Simulation summary

formula, space group, case, functional, remark, result
Sn2Ge5Si, R3m, "neutral Ge vacancy (site 1 of 5), 32-atom cell", SCAN, -, density of states within about 0.4 eV of the Fermi level 0.221 states/eV per atom
rhombohedral InGaNAs, R3m, "neutral point defect Ga_As, 28 atoms per supercell", optB88-vdW, -, density of states within about 0.4 eV of the Fermi level 0.149 states/eV per atom
trigonal ZrRuP, P31m, -, r2SCAN, -, density of states within about 0.4 eV of the Fermi level 0.480 states/eV per atom
Sn2S3Te, Ima2, "Bi substituting for Sn (next to 4 S and 2 Te), 25% Bi", LDA, -, density of states within about 0.4 eV of the Fermi level 0.291 states/eV per atom
HfTeS2, -, "Cl substituting for Te in a sheet, 25% Cl", PW91, -, density of states within about 0.4 eV of the Fermi level 0.161 states/eV per atom
TiTa2NbC4, Cmmm, "Ge substituting for C (next to 1 Nb, 4 Ta and 1 Ti), 12.5% Ge", LDA, -, density of states within about 0.4 eV of the Fermi level 0.332 states/eV per atom
monoclinic BaPd2PAs, Cm, -, PBE, -, density of states within about 0.4 eV of the Fermi level 0.392 states/eV per atom
tetragonal MnFe2Pt4Ni5, P4mm, "point defect Au_Ni (next to 4 Fe, 4 Ni and 4 Pt), 20% Au doping", PBE, -, density of states within about 0.4 eV of the Fermi level 0.907 states/eV per atom; spin polarisation near the Fermi level -38.51 %; net spin moment of the cell 13.47 μB; largest spin moment on one atom 3.366 μB
hexagonal MoAl5, P6_322, -, r2SCAN, -, density of states within about 0.4 eV of the Fermi level 0.181 states/eV per atom
monoclinic Sn2Pb3Ge5, C2, -, PBE+D3(BJ), -, density of states within about 0.4 eV of the Fermi level 0.128 states/eV per atom
rhombohedral In2NAs, R3m, with -2% equibiaxial strain parallel to (0001) in the ordered crystal's frame, r2SCAN+SOC, -, density of states within about 0.4 eV of the Fermi level 0.176 states/eV per atom
hexagonal Ti4AlGeC2, P-6m2, with -1.2% equibiaxial strain parallel to (0001) in the ordered crystal's frame, LDA, -, density of states within about 0.4 eV of the Fermi level 0.412 states/eV per atom
rhombohedral SrCaIr3O8, R3m, -, r2SCAN, -, density of states within about 0.4 eV of the Fermi level 0.444 states/eV per atom
trigonal SnGe4Si, P3m1, -, PBE, -, density of states within about 0.4 eV of the Fermi level 0.066 states/eV per atom
tetragonal Nb3CN2, I4/mmm, "point defect Ta_Nb (next to 1 C and 5 N), 16.7% Ta doping", PBEsol, doubtful, density of states within about 0.4 eV of the Fermi level 0.462 states/eV per atom
tetragonal Pt2CuAl, P4/mmm, -, PBEsol, -, density of states within about 0.4 eV of the Fermi level 0.216 states/eV per atom
rhombohedral TiHfCN, R-3m, "neutral point defect N_C, 32 atoms per supercell", PBEsol, -, density of states within about 0.4 eV of the Fermi level 0.314 states/eV per atom
orthorhombic TiPtSi2, Pmn2_1, "point defect Ge_Si (site 1 of 2), 25% Ge doping", r2SCAN+rVV10, -, density of states within about 0.4 eV of the Fermi level 0.376 states/eV per atom
trigonal SnPtSe4, P-3m1, "point defect Bi_Pt, 1 out of 4", rVV10, -, density of states within about 0.4 eV of the Fermi level 0.311 states/eV per atom
WMo3STe7, Pm, -, r2SCAN, -, density of states within about 0.4 eV of the Fermi level 0.290 states/eV per atom
hexagonal NbMo2CN2, P-6m2, "point defect B_C, 1 out of 4", PBE, -, density of states within about 0.4 eV of the Fermi level 0.207 states/eV per atom
hexagonal ZrNbN2, P-6m2, -, PBEsol, -, density of states within about 0.4 eV of the Fermi level 0.379 states/eV per atom
orthorhombic Ca3Ga8, Immm, "point defect Zn_Ga (site 2 of 4), 6.25% Zn doping", revPBE+D3(BJ), -, density of states within about 0.4 eV of the Fermi level 0.358 states/eV per atom
tetragonal Si5C, I-4m2, "point defect N_C, 1 out of 5", PBE, -, density of states within about 0.4 eV of the Fermi level 0.119 states/eV per atom
hexagonal close-packed Mg, -, "point defect Si_Mg, 2.78% Si doping", PBEsol, -, density of states within about 0.4 eV of the Fermi level 0.388 states/eV per atom
cubic YIn3N4, Pm-3m, -, PW91, -, density of states within about 0.4 eV of the Fermi level 0.042 states/eV per atom
hexagonal InAu2Bi, P-6m2, -, PBEsol, -, density of states within about 0.4 eV of the Fermi level 0.352 states/eV per atom
Si5CGe4, I-4m2, -, PBE, -, density of states within about 0.4 eV of the Fermi level 0.097 states/eV per atom
hexagonal WMo2C3, P-6m2, -, LDA (VWN), -, density of states within about 0.4 eV of the Fermi level 0.217 states/eV per atom
TiTaSi4, F222, "Ni substituting for Si (14-fold site), 1 in 24", r2SCAN+rVV10, -, density of states within about 0.4 eV of the Fermi level 0.320 states/eV per atom
A15 V3Sn, Pm-3n, -, LDA (VWN), doubtful, density of states within about 0.4 eV of the Fermi level 1.238 states/eV per atom
orthorhombic Hf3ZrCN3, Amm2, -, PBE+SOC, -, density of states within about 0.4 eV of the Fermi level 0.272 states/eV per atom